Calculated properties

r²SCAN on HSE06 geometries gives a vacancy–magnesium defect pair (V_N–Mg_Ga) in wurtzite GaN (P6_3mc) (charge +1, spin 1/2, about Cs symmetry, nucleus: Ga with 4 N at 1.93 to 2.00 Å, 5.29 Å from the atom with the most spin, mean of 2 alike) (remark: this charge is never the stable one; rough, as it's sensitive to the k-mesh; the isotropic part lacks core polarization; in a test radical the isotropic part was over 25% off the all-electron value) a gallium-69 contact hyperfine constant of 18.9 MHz and a Ga-69 dipolar hyperfine constant A_dip (A∥ = A_iso + 2A_dip) of 1.74 MHz.

PBEsol on HSE06 geometries gives nickel replacing gallium in beta-Ga2O3 (C2/m) (charge -1, spin 1, on the Ga site with 6 O at a mean 2.00 Å, about Cs symmetry, nucleus: Ga with 6 O at 1.90 to 2.12 Å, 3.02 Å from the atom with the most spin, mean of 2 alike) (remark: the isotropic part lacks core polarization) a gallium-69 contact hyperfine constant of -10.6 MHz and a Ga-69 dipolar hyperfine constant A_dip (A∥ = A_iso + 2A_dip) of 0.40 MHz.

DD-PBE0 on HSE06 geometries predicts that iron replacing gallium in monoclinic InGaZnO4 (P2/m) (Ga and Zn ordered in rows, charge 0, spin 5/2, about Cs symmetry, nucleus: Ga with 5 O at 1.87 to 2.17 Å, 3.31 Å from the atom with the most spin, mean of 2 alike) (remark: the isotropic part lacks core polarization) has a gallium-69 contact hyperfine constant of 7.01 MHz and a Ga-69 dipolar hyperfine constant A_dip (A∥ = A_iso + 2A_dip) of 0.78 MHz.